an optimally tuned hybrid (PBE-based) run on SbSiTe₃ [P3̄1m, trigonal] finished: tuned fraction of short-range exact exchange = 19.8 %, Wannier spread Ω of the orbital used for tuning = 5.22 Å²
HSE06 run on Ir₄SnBa₅O₁₈ [P1, triclinic] finished: computed energy gap = 0.86 eV
r2SCAN+U run on CrRbF₄ [Pbcm, orthorhombic] finished: density ρ = 3.96 g/cm3, E_hull (compound itself excluded from the hull) = 2 meV per atom
r2SCAN run on CrMo₇ [R3̄m, rhombohedral] finished: bulk elastic modulus = 241 GPa
r2SCAN+rVV10 run on Ga₂Sr₃O₆(010) surface [P1, triclinic] (remark: may be polar) finished: specific surface energy = 1.24 J m⁻²
r2SCAN+rVV10 run on Ga₂Te₃(010) surface [Cc, monoclinic] finished: IP = 5.09 eV
r2SCAN run on Pb2IrO6 [Pbcn] finished: modulus of elasticity in shear = 41 GPa, elastic modulus = 107 GPa
r2SCAN run on Zr12(CN)C7N4 [P3m1], no spin finished: density ρ = 6.62 g/cm3, E_coh = 7.35 eV/atom, total DOS at the Fermi energy = 0.18 per eV per atom
r2SCAN+rVV10 run on MgCd4Te5 [R3m] finished: bulk elastic modulus = 42 GPa
r2SCAN run on CuRh₃La₂ [R3̄m, rhombohedral] finished: heat of formation = -0.64 eV/atom
r2SCAN run on Cr3S4-type Ti₂FeS₄ [C2/m, monoclinic] finished: maximum atomic magnetic moment μ_max = 3.06 μ_B, saturation magnetization = 0.00 T, spin polarization ratio at the Fermi energy (absolute value) = 0.00 %, energy gain of the FM state over the most stable alternative spin configuration = -90 meV per magnetic atom
r2SCAN+rVV10 run on HfZr4N4 [C2/m] finished: volume = 13.2 Å³ per atom
r2SCAN+rVV10 run on FeZrP(210) surface [Pnma, orthorhombic] finished: specific surface energy = 1.91 J m⁻²
r2SCAN run on Cu₂Sr₃O₅ [Immm, orthorhombic] finished: computed energy gap = 0.94 eV
r2SCAN+rVV10 run on WHfO₄ [P2/c, monoclinic] finished: density ρ = 10.11 g/cm3, E_hull (compound itself excluded from the hull) = 218 meV per atom, E_coh = 7.20 eV/atom, total DOS at the Fermi energy = 0.02 per eV per atom
r2SCAN run on CsCl-type AgLi [Pm3̄m, cubic] finished: bulk elastic modulus = 47 GPa
HSE06+D3 run on AlSb₁₅Br₄₈ [Cm, monoclinic] finished: volume = 32.1 Å³ per atom
r2SCAN run on MoTa₂N₂ [I4/mmm, tetragonal] finished: heat of formation = -1.02 eV/atom
r2SCAN run on K2NiF4-type Ca₂SiO₄ finished: high-frequency dielectric constant ε∞ (r2SCAN) = 3.50
r2SCAN run on Rh₅CrMg₂B₂ [P4/mbm, tetragonal] finished: modulus of elasticity in shear = 91 GPa, elastic modulus = 236 GPa
r2SCAN+rVV10 run on Zn₄Pd₄La₃ [Immm, orthorhombic] finished: modulus of elasticity in shear = 20 GPa, elastic modulus = 56 GPa
r2SCAN run on ScSbSe [P4/nmm, tetragonal] finished: surface energy γ of the lowest-energy face in its most stable termination = 0.41 J m⁻², work function ϕ of the energetically favoured termination of the easiest-to-form crystal face = 4.83 eV
r2SCAN run on FePt15Sc16O56 [C2/m] (remark: the magnetic order is undecided) finished: maximum atomic magnetic moment μ_max = 3.23 μ_B, saturation magnetization = 0.05 T
r2SCAN+rVV10 with independent particles and HSE06's gap run on orthorhombic inverse perovskite Ca₃GeO [Pnma, orthorhombic], gap: HSE06, wavelength: 589, thickness: 500 finished: polarization anisotropy of the absorption onset = 0.02 eV, absorption coefficient at 589 nm = 24.34 per μm, photovoltaic efficiency limit for an absorber thickness of 500 nm = 20.6 %, ε∞ (IPA) = 12.29
r2SCAN run on Mg₂SbN [P6₃/mmc, hexagonal] finished: volume = 16.6 Å³ per atom
r2SCAN run on Al₈PdSi₇O₂₈ [P1, triclinic] finished: volume = 10.7 Å³ per atom
r2SCAN+U run on Mo₂MgLa₄O₁₂ [C2/m, monoclinic] finished: density ρ = 5.76 g/cm3, E_hull (compound itself excluded from the hull) = 108 meV per atom
r2SCAN+rVV10 run on Bi₂PbPo₂S₂ [R3̄m, rhombohedral] finished: density ρ = 8.47 g/cm3, E_hull (compound itself excluded from the hull) = -1 meV per atom, E_coh = 3.13 eV/atom
r2SCAN+D4 run on Ga2S3 [R-3m] finished: modulus of elasticity in shear = 26 GPa, elastic modulus = 65 GPa
HSE06 run on Ta3SeI7 [P63mc] finished: computed lowest direct bandgap = 1.25 eV, computed SOC-corrected band gap = 1.20 eV
HSE06 run on AgCdGaSe3 [I-42d] finished: computed lowest direct bandgap = 1.26 eV, computed SOC-corrected band gap = 1.20 eV, density ρ = 5.53 g/cm3, E_hull (compound itself excluded from the hull) = 9 meV per atom
rev-vdW-DF2 run on NiCl₂O₈ [R3̄, rhombohedral] finished: computed energy gap = 1.44 eV